First-principles data

formula; space group; functional; g(EF) [per eV per atom]
Bi4 Ir1 Pd2; C2/m; DFT (r2SCAN); 0.42